Calculated properties

Q: What does HSE06+SOC give for n-type carriers in ferruccite (NaBF₄)?
A: The thermopower S with 1e+18 carriers/cm³ at 600 K is -524 μV K⁻¹, the thermopower S with 1e+19 carriers/cm³ at 600 K is -327 μV K⁻¹ and the thermopower S with 1e+20 carriers/cm³ at 600 K is -146 μV K⁻¹.

Task: estimate the HSE06+SOC result for n-type carriers in cubic Ca₆ZrS₈ (Fm3̄m).
Answer: thermopower S with 1e+18 carriers/cm³ at 600 K -655 μV K⁻¹, thermopower S with 1e+19 carriers/cm³ at 600 K -457 μV K⁻¹, thermopower S with 1e+20 carriers/cm³ at 600 K -264 μV K⁻¹ and thermopower S with 1e+21 carriers/cm³ at 600 K -101 μV K⁻¹

Q: What does HSE06+SOC give for n-type carriers in monoclinic ZrS₃ (P2₁/m)?
A: The thermopower S with 1e+18 carriers/cm³ at 600 K is -598 μV K⁻¹, the thermopower S with 1e+19 carriers/cm³ at 600 K is -400 μV K⁻¹, the thermopower S with 1e+20 carriers/cm³ at 600 K is -205 μV K⁻¹ and the thermopower S with 1e+21 carriers/cm³ at 600 K is -55 μV K⁻¹.

Task: estimate the r2SCAN+SOC result for p-type transport in monoclinic Ag₃In(AsO₄)₂ (C2/m) (remark: The undoped crystal's own electrons and holes change the coefficient by 10 μV/K or more up to 10¹⁸ per cm³ at 600 K and up to 10¹⁹ at 900 K, and the second set's often at heavier doping and lower temperature too. Those values, of which some even have their sign reversed, hang on the gap, and on giving electrons and holes the same relaxation time. r2SCAN usually makes a gap too narrow. HSE06 gives these bands a gap of 2.00 eV).
Answer: thermopower S with 1e+18 carriers/cm³ at 600 K 682 μV K⁻¹, thermopower S with 1e+19 carriers/cm³ at 600 K 580 μV K⁻¹, thermopower S with 1e+20 carriers/cm³ at 600 K 383 μV K⁻¹ and thermopower S with 1e+21 carriers/cm³ at 600 K 184 μV K⁻¹

Q: What does r2SCAN+SOC give for p-type transport in tetragonal WO₃ (P4̄2₁m)?
A: The thermopower S with 1e+18 carriers/cm³ at 600 K is 742 μV K⁻¹, the thermopower S with 1e+19 carriers/cm³ at 600 K is 544 μV K⁻¹, the thermopower S with 1e+20 carriers/cm³ at 600 K is 346 μV K⁻¹ and the thermopower S with 1e+21 carriers/cm³ at 600 K is 163 μV K⁻¹.

Q: What does r2SCAN+SOC give for p-type transport in tetragonal La₂ReO₅ (I4/m) (remark: The undoped crystal's own electrons and holes change the coefficient by 10 μV/K or more up to 10¹⁹ per cm³ at 900 K, and the second set's often at heavier doping and lower temperature too. Those values hang on the gap, and on giving electrons and holes the same relaxation time. r2SCAN usually makes a gap too narrow. HSE06 gives these bands a gap of 1.98 eV)?
A: The thermopower S with 1e+18 carriers/cm³ at 600 K is 780 μV K⁻¹, the thermopower S with 1e+19 carriers/cm³ at 600 K is 582 μV K⁻¹, the thermopower S with 1e+20 carriers/cm³ at 600 K is 383 μV K⁻¹ and the thermopower S with 1e+21 carriers/cm³ at 600 K is 178 μV K⁻¹.

Task: estimate the r2SCAN+SOC result for n-type carriers in rhombohedral Tl₂O (R3̄m) (remark: The undoped crystal's own electrons and holes change the coefficient by 10 μV/K or more up to 10¹⁸ per cm³ at 600 K and up to 10¹⁹ at 900 K, and the second set's often at heavier doping and lower temperature too. Those values hang on the gap, and on giving electrons and holes the same relaxation time. r2SCAN usually makes a gap too narrow. HSE06 gives these bands a gap of 0.89 eV).
Answer: thermopower S with 1e+18 carriers/cm³ at 600 K -527 μV K⁻¹, thermopower S with 1e+19 carriers/cm³ at 600 K -349 μV K⁻¹, thermopower S with 1e+20 carriers/cm³ at 600 K -169 μV K⁻¹ and thermopower S with 1e+21 carriers/cm³ at 600 K -58 μV K⁻¹

Q: What does r2SCAN+SOC give for holes in MgTiTeO6 (P-31c) (remark: The holes are so heavy that they may hop rather than move in bands, which the calculation assumes)?
A: The thermopower S with 1e+18 carriers/cm³ at 600 K is 882 μV K⁻¹, the thermopower S with 1e+19 carriers/cm³ at 600 K is 684 μV K⁻¹, the thermopower S with 1e+20 carriers/cm³ at 600 K is 485 μV K⁻¹ and the thermopower S with 1e+21 carriers/cm³ at 600 K is 286 μV K⁻¹.